compound  space group  functional  lowest optical phonon frequency at Γ (imaginary shown as negative) [cm-1]  direction-averaged optical dielectric constant  zero-frequency electronic refractive index (directional average)  optical birefringence (extraordinary minus ordinary)
Pb2MgSi2O7  P-421m  DFT-PBEsol  35.96  3.869  1.967  0.051